{"compound": "ZrHf₂UN₄", "space_group": "P3̄m1", "method": "DFT (r2SCAN)", "volumetric mass density [g/cm3]": 12.36, "energy above the convex hull of competing phases [meV atom⁻¹]": 75, "E_coh per atom [eV per atom]": 7.19, "DOS at E_F [per eV per atom]": 0.31}
{"compound": "hexagonal antiperovskite Ba₃SbN", "method": "r2SCANh", "net magnetization [Bohr magnetons per atom]": 0.0}
{"compound": "CoFe₃As₄", "space_group": "P2₁/m", "method": "DFT (r2SCAN)", "volumetric mass density [g/cm3]": 7.97, "energy above the convex hull of competing phases [meV atom⁻¹]": 63, "E_coh per atom [eV per atom]": 3.89, "DOS at E_F [per eV per atom]": 0.26}
{"compound": "Ag₃Tl₂KS₃", "space_group": "R3̄c", "method": "r2SCAN+rVV10", "net magnetization [Bohr magnetons per atom]": 0.0}
{"compound": "B₃O₄F", "space_group": "Ama2", "method": "DFT (r2SCAN)", "mean atomic volume [A^3/atom]": 7}
{"compound": "Cu₃MnCsAs₂", "space_group": "P2₁/m", "method": "r2SCAN+rVV10", "mean atomic volume [A^3/atom]": 20}
{"compound": "Ag₂Gd", "space_group": "Imma", "method": "r2SCAN+rVV10", "rigidity modulus [GPa]": 21, "modulus of elasticity [GPa]": 58}
{"compound": "Ba₃P₂S₈", "space_group": "P3̄m1", "method": "r2SCAN+rVV10", "mean atomic volume [A^3/atom]": 25}